DFT results

Crystal	Symmetry	Method	Remark	Average electron effective mass [m_0]
MgZn₅GeO₈	Immm, no. 71	DFT (r2SCAN)	-	0.27
HfRuI₂Br₄	C2/m, no. 12	vdW-DF	doubtful	1.00
Rb₂CsKAg₄Te₄	C2/m, no. 12	DFT-PBEsol	-	0.06
SrCu2Se2	P-3m1	DFT (LDA)	-	0.08
Cs₂TlCl₃	Immm, no. 71	DFT (LDA)	-	0.61
Fr₂KSbH₂F₄	I4/mmm, no. 139	r2SCAN+D4	-	0.73
Al₆C₃TeS₂	C2, no. 5	vdW-DF2	doubtful: the gap is so narrow that the bands may be inverted	0.26
LiBeBi	P6₃mc, no. 186	DFT (r2SCAN)	-	0.34
MgAl₂GeN₄	I4̄2m, no. 121	TASK	doubtful	0.42
Ba₃SrAg₄P₂As₂	Cm, no. 8	DFT (r2SCAN)	doubtful	0.46
SrBa₃S₄	Cmmm, no. 65	DFT-PBEsol	doubtful	0.41
NaLiS	F4̄3m, no. 216	DFT (LDA)	-	0.32
Mg2Al2Se3Te2	P-3m1	rev-vdW-DF2	-	0.31
PbCd3Se2S2	C2	DFT-PBEsol	doubtful	0.58
B₇P₃As₂Sb₂	R3m, no. 160	AK13	-	0.38
MgZn2WN4	I-42m	DFT-PBEsol	-	0.60
W₂SeS₂Te	P1, no. 1	DFT (LDA)	-	0.53
RbLi₂OCl	P4/mmm, no. 123	DFT-PBEsol	-	0.48
Pb₄SSe₂Te	P4/mmm, no. 123	DFT (r2SCAN)	-	0.15
NbRuAs	F4̄3m, no. 216	MS2	-	0.30
Pb₃ZnSSe₃	Amm2, no. 38	MS1	-	0.25
Cs₂PtH₄	I4/mmm, no. 139	DFT-PBEsol	-	0.55
Ba₂ZrPbO₆	I4/m, no. 87	mBEEF	-	0.36
CaHfSe3	P-1	DFT (r2SCAN)	doubtful	0.41
CaAgCl₃	P3̄1m, no. 162	DFT-PBEsol	-	0.55
Al₅P₄Sb	Imm2, no. 44	DFT-PBEsol	-	0.32
In₄P₂AsSb	I4̄2m, no. 121	r2SCAN+rVV10	-	0.03
IrGaS	Pmn2₁, no. 31	MS2	-	0.56
AgCaAsS₄	I4̄, no. 82	mBJ	doubtful	1.12
RbCdGaBr₆	P312, no. 149	DFT (r2SCAN)	-	0.68
K2PdF3Br	Amm2	DFT-PBEsol	-	1.20
Ge₄As₃PSe₄	P1, no. 1	DFT (r2SCAN)	doubtful	0.57